[PBEsol] AlB2-type NbB₂ (#191): ωln = 33.0 meV, London penetration depth λL in the clean limit = 30 nm, superconducting coherence length in the clean limit = 80 nm, relative spread of the superconducting gap Δk across the Fermi surface = 50 %, λ⟨ω²⟩ = 1462 meV²
[r2SCAN, from the optical spectrum] DyFe₄Si₂ (#58): plasma frequency ωp of the free electrons = 3.13 eV
[HSE06+D3] rock-salt MgSe (#225): ω_max(Γ) in HSE06 without LO-TO splitting = 212 cm^-1, fraction of the total IR intensity in the strongest line (HSE06) = 100 %, IR intensity of the strongest mode (HSE06) = 898 km/mol per formula unit, HSE06 total integrated infrared absorption intensity per unit volume = 23.18 km/mol per Å³, ν (strongest IR line, HSE06) = 212 cm^-1
[r²SCAN] TmCoSi₂(131) (#63), no spin: work function φ = 4.3 eV
[r2SCAN+rVV10] La₄Cu₂O(213) (#139): surface energy = 1.0 J m⁻²
[r2SCAN+rVV10] α-quartz SiO2 (P3221): lattice thermal conductivity along the most conductive direction at 300 K (BTE, r2SCAN) = 12.19 W/(m K)
[r2SCAN+rVV10] Ag₂HgSiTeS₃ (#8): K0 = 50 GPa
[HSE06] ordered Mg₀.₂₅Cd₀.₇₅S (#215): calculated band gap = 2.7 eV